Crystal; Symmetry; Case; Method; Remark; Result
ZnPdNbTi; P4mm; -; r2SCAN; -; E_form -0.32 eV atom⁻¹
Sr2CdO3; P-3m1; (10-10) surface, 15.4 Å film; sX-LDA; doubtful: the cells may differ in a second way, such as a distortion that only some of them made, so their differences needn't come from the stated change; computed E_gap 2.24 eV